Computed values

FrSeO2F [P21/m], (010) surface, 16.5 Å film / sX-LDA / theoretical smallest direct gap: 4.838 eV
BeCdSe<sub>2</sub> [No. 26], (110) facet, 13.5 Å thick layer / PBEsol+D3(BJ) / theoretical smallest direct gap: 1.777 eV
ordered Ga₀.₅Al₀.₅Cl₂ [P2₁/c, no. 14] / HSE12 / theoretical smallest direct gap: 5.698 eV
Lu<sub>2</sub>O<sub>5</sub>Zr, (001) surface slab, approximately 11 Å thick, indexed in the ordered unit cell, with Y on the outermost Lu sites / HSE12s+SOC / theoretical smallest direct gap: 4.727 eV
BGa<sub>3</sub>N<sub>3</sub>P [No. 156], (11-20) facet, 7.9 Å thick layer / HSE / theoretical smallest direct gap: 1.887 eV
Cd<sub>2</sub>HgSSe<sub>2</sub> [No. 156], (11-20) facet, 6.4 Å thick layer / GGA-PBEsol / theoretical smallest direct gap: 1.251 eV
B<sub>2</sub>Ga<sub>2</sub>InP<sub>5</sub> [No. 160] / r²SCAN / theoretical smallest direct gap: 0.385 eV
BiS<sub>3</sub>Sb<sub>3</sub>Te<sub>3</sub> [No. 6] / r2SCAN+D3(BJ) / theoretical smallest direct gap: 0.452 eV
Na2Li2PbSb2, (10-11) film, about 8 Å thick (on the ordered crystal's own axes), with Cu for the outermost Li / HSE / theoretical smallest direct gap: 0.862 eV
BeSe<sub>4</sub>Zn<sub>3</sub> [No. 160], (11-20) facet, 9.7 Å thick layer / HISS / theoretical smallest direct gap: 3.523 eV
AlPo<sub>2</sub>Tl [No. 140], (100) facet, 8.6 Å thick layer / sX-LDA / theoretical smallest direct gap: 0.905 eV
Cd3S2Te [Fdd2] / r²SCAN / theoretical smallest direct gap: 1.189 eV